Calculated properties

1. BaHfN2 [P4/nmm], Ba on Hf's site, in the growth that favours it most: r2SCAN with HSE06 band edges formation energy at the VBM for charge state -1 3.37 eV, formation energy at the VBM for charge state -2 4.76 eV
2. Mg2TaN3 [C2/m], Tm on Mg's site, site 4g at 0 0.34 0, in the growth that favours it most: r2SCAN with HSE06 band edges (remark: further charges may be stable) formation energy at the VBM for charge state 0 0.57 eV
3. wolframite-type gallium orthotantalate, O-site Cl, site 4g at 0.23 0.11 0.92, in the growth that favours it most: r2SCAN with HSE06 band edges formation energy at the VBM for charge state +1 -1.14 eV
4. Al6C3N2 [R-3m], C-site B, site 3a at 0 0 0, in the growth that favours it most: r2SCAN with HSE06 band edges (remark: Its formation energy is below zero at every Fermi level, so either the crystal takes up this defect in bulk, or a competing phase that would limit it isn't listed) formation energy at the VBM for charge state 0 -0.28 eV, formation energy at the VBM for charge state -1 -0.12 eV
5. YLa3O6 [R-3], Y-site vanadium, site 3a at 0 0 0, in the growth that favours it most: r2SCAN with HSE06 band edges formation energy at the VBM for charge state +2 -4.65 eV, formation energy at the VBM for charge state +1 -2.31 eV, formation energy at the VBM for charge state 0 0.82 eV, formation energy at the VBM for charge state -1 4.96 eV
6. disilicon dinitride oxide [Cmc2_1], Si antisite on the N site, in the growth that favours it most: r2SCAN with HSE06 band edges (remark: further charges may be stable) formation energy at the VBM for charge state +3 1.14 eV
7. V8BaO21 [P-1], O-site Cl, site 2i at 0.03 0.82 0.45, in the growth that favours it most: r2SCAN with HSE06 band edges (remark: further charges may be stable) formation energy at the VBM for charge state +1 -0.81 eV
8. Al2Ge2O7 [C2/c], Al antisite on the Ge site, in the growth that favours it most: r2SCAN with HSE06 band edges formation energy at the VBM for charge state 0 2.13 eV, formation energy at the VBM for charge state -1 3.74 eV
9. TlKO2 [R-3m], O-site Cl, in the growth that favours it most: r2SCAN with HSE06 band edges (remark: further charges may be stable) formation energy at the VBM for charge state +1 0.20 eV, formation energy at the VBM for charge state 0 2.24 eV
10. BaAs2O6 [C2/c], W on As's site, site 4e at 0 0.69 0.25, in the growth that favours it most: r2SCAN with HSE06 band edges formation energy at the VBM for charge state +1 -1.66 eV, formation energy at the VBM for charge state 0 2.20 eV, formation energy at the VBM for charge state -1 4.89 eV
11. SnSrF6 [Fm-3m], F self-interstitial, in the growth that favours it most: r2SCAN with HSE06 band edges formation energy at the VBM for charge state +1 0.53 eV
12. alpha-magnesium pyrovanadate [P2_1/c], Mg antisite on the vanadium site, site 4e at 0.36 0.74 0.03, in the growth that favours it most: r2SCAN with HSE06 band edges formation energy at the VBM for charge state +2 0.50 eV, formation energy at the VBM for charge state +1 2.06 eV, formation energy at the VBM for charge state 0 4.86 eV, formation energy at the VBM for charge state -1 8.13 eV, formation energy at the VBM for charge state -2 11.28 eV, formation energy at the VBM for charge state -3 14.81 eV
13. Zn2La2O5 [Pnma], La self-interstitial, in the growth that favours it most: r2SCAN with HSE06 band edges (remark: further charges may be stable) formation energy at the VBM for charge state +3 -0.89 eV
14. K2NiF4-type calcium orthosilicate [I4/mmm], O-site Cl, site 4e at 0 0 0.16, in the growth that favours it most: r2SCAN with HSE06 band edges (remark: further charges may be stable) formation energy at the VBM for charge state +1 -0.89 eV
15. MgSrSbF [P4/nmm], F antisite on the Sb site, in the growth that favours it most: r2SCAN with HSE06 band edges formation energy at the VBM for charge state +2 0.09 eV
16. ThNF [R-3m], N on F's site, in the growth that favours it most: r2SCAN with HSE06 band edges formation energy at the VBM for charge state -2 3.71 eV
17. triclinic tungstia, W-site Ta, site 2i at 0.25 0.53 0.72, in the growth that favours it most: r2SCAN with HSE06 band edges formation energy at the VBM for charge state 0 1.94 eV, formation energy at the VBM for charge state -1 2.60 eV
18. Li2Mg2S3O12 [Pbcn], Mg-site Cu, in the growth that favours it most: r2SCAN with HSE06 band edges formation energy at the VBM for charge state +1 -0.48 eV, formation energy at the VBM for charge state 0 0.51 eV
19. barium tetrafluoroborate [C2/m], F self-interstitial, in the growth that favours it most: r2SCAN with HSE06 band edges formation energy at the VBM for charge state +1 0.53 eV
20. Au2Se3O10 [Cmc2_1], Au-site K, in equilibrium with the phases into which the crystal would decompose: r2SCAN+rVV10 with HSE06 band edges (remark: further charges may be stable) formation energy at the VBM for charge state +1 3.36 eV, formation energy at the VBM for charge state -1 5.42 eV, formation energy at the VBM for charge state -2 7.30 eV
21. silver pyrotungstate [P-1], O-site F, site 2i at 0.17 0.51 0.7, in equilibrium with the phases into which the crystal would decompose: r2SCAN with HSE06 band edges (remark: further charges may be stable) formation energy at the VBM for charge state +1 -0.78 eV
22. Mg2NF [I4_1/amd], F antisite on the N site, in the growth that favours it most: r2SCAN with HSE06 band edges (remark: further charges may be stable) formation energy at the VBM for charge state +2 -2.85 eV, formation energy at the VBM for charge state 0 3.05 eV
23. strontium lanthanum gallate [I4mm], Ga-site Mg, in the growth that favours it most: r2SCAN with HSE06 band edges formation energy at the VBM for charge state 0 1.18 eV
24. K3(CO3)F [R-3c], interstitial K, in the growth that favours it most: r2SCAN with HSE06 band edges (remark: further charges may be stable) formation energy at the VBM for charge state +1 -2.21 eV, formation energy at the VBM for charge state 0 2.90 eV
25. silver(I) permanganate [P2_1/c], Mn self-interstitial, in equilibrium with the phases into which the crystal would decompose: r2SCAN with HSE06 band edges formation energy at the VBM for charge state +2 1.00 eV, formation energy at the VBM for charge state +1 1.61 eV, formation energy at the VBM for charge state 0 2.58 eV, formation energy at the VBM for charge state -1 4.57 eV
26. Y4N2S3 [Pnnm], S antisite on the N site, in the growth that favours it most: r2SCAN with HSE06 band edges (remark: further charges may be stable) formation energy at the VBM for charge state +1 -1.11 eV, formation energy at the VBM for charge state 0 0.96 eV
27. GaInBa2O5 [Imma], Ga antisite on the In site, in the growth that favours it most: r2SCAN with HSE06 band edges formation energy at the VBM for charge state +1 0.49 eV
28. titanite-type AlCaSiO4F, Al-site Ti, in the growth that favours it most: r2SCAN with HSE06 band edges formation energy at the VBM for charge state 0 0.62 eV
29. rutile (titanium(IV) oxide), Ti-site Nb, in the growth that favours it most: r2SCAN with HSE06 band edges (remark: further charges may be stable) formation energy at the VBM for charge state +1 -2.88 eV, formation energy at the VBM for charge state 0 0.36 eV
30. CuLa3GeSe7 [P6_3], La-site Gd, in the growth that favours it most: r2SCAN+rVV10 with HSE06 band edges formation energy at the VBM for charge state +1 0.07 eV, formation energy at the VBM for charge state 0 0.08 eV
31. tetragonal barium metatitanate, Ti-site W, in the growth that favours it most: r2SCAN with HSE06 band edges (remark: further charges may be stable; By its imaginary polar vibration the perfect crystal would distort at 0 K, and these numbers are for the undistorted form) formation energy at the VBM for charge state +2 -5.79 eV, formation energy at the VBM for charge state +1 -2.67 eV
32. spurrite Ca5Si2O11C, Si self-interstitial, in the growth that favours it most: r2SCAN with HSE06 band edges (remark: further charges may be stable) formation energy at the VBM for charge state +3 -1.39 eV, formation energy at the VBM for charge state +2 0.11 eV